First-principles data

Crystal, Case, Theory, Remark, Result
the reaction Ir(EtCp)(cod)* → Ir(cyclo[CCH2CH2CHCHCH2CH2CH])(EtCp)* + H* on Ir(211) precovered with 7.7 CO per nm², "1.82 nm² cell, cod: 1,5-cyclooctadiene", rev-vdW-DF2, "this method missed its lab check on clean surfaces' barriers; the barrier may be too high, as the path starts above the reactants' lowest state", reaction barrier measured from the adsorbed reactant 1.82 eV
cyclo[CH₂CH₂CHCHCH₂CHCHCH]* + * → cyclo[CH₂CHCHCH₂CHCHCHCH]* + H* over Rh(100), -, rev-vdW-DF2, this method missed its lab check, reaction barrier measured from the adsorbed reactant 0.24 eV
the reaction Si2H6* → SiH3SiH2* + H* on Si-terminated CoSi2(111) precovered with 3.4 acac per nm², "1.49 nm² cell, acac: acetylacetonate", RPBE//rev-vdW-DF2, "the layer has a lower arrangement that the search missed; the surface itself rearranges; the layer rearranges into a higher form than its reference, and a lower one may exist; the reactant is unbound in this method, so this means little", reaction barrier measured from the adsorbed reactant 2.46 eV
the reaction Sc(N(CH3)2)3* → Sc(N(CH3)2)2* + N(CH3)2* on Al/Sc-terminated Al3Sc(111) precovered with 6.9 CH3 per nm², 2.03 nm² cell, r²SCAN+rVV10//rev-vdW-DF2, the same calculation in rev-vdW-DF2 missed its lab check on clean surfaces' barriers; getting through the layer probably has a higher barrier, "reaction barrier measured from the adsorbed reactant 0.67 eV; apparent activation barrier, referenced to the gas-phase reactant -0.63 eV"
the reaction Al(CH3CH(CH2)CH3)3* → Al(CH3CH(CH2)CH3)2* + CH3CH(CH2)CH3* on Al/Ni-terminated NiAl(110) precovered with 1.2 iPr-amd per nm², "1.64 nm² cell, iPr-amd: N,N'-diisopropylacetamidinate", RPBE//rev-vdW-DF2, "it may split as it lands; getting through the layer probably has a higher barrier; the reactant is unbound in this method, so this means little", reaction barrier measured from the adsorbed reactant 1.90 eV
the reaction MoO2Br2* → MoO2Br* + Br* on Mo(110) precovered with 23.2 B per nm², 1.12 nm² cell, RPBE//rev-vdW-DF2, a ligand has nearly left the adsorbed molecule; the saddle has no imaginary mode on a rigid slab, reaction barrier measured from the adsorbed reactant 0.09 eV
the reaction CH3OH* → CH3O* + H* on Ru(0001) precovered with 1.3 hfac per nm², "1.59 nm² cell, hfac: hexafluoroacetylacetonate", optB88-vdW//rev-vdW-DF2, "the same calculation in rev-vdW-DF2 missed its lab check on clean surfaces' barriers; the barrier may be too high, as the path starts above the reactants' lowest state", "reaction barrier measured from the adsorbed reactant 1.17 eV; reverse barrier height, Eb,rev, from products at infinite separation on the surface 1.58 eV"
the reaction CH3I* → CH3* + I* on Sc/Si-terminated ScSi(010) (axes c < a < b), -, RPBE//rev-vdW-DF2, -, "reaction barrier measured from the adsorbed reactant 0.14 eV; apparent activation barrier, referenced to the gas-phase reactant -0.23 eV"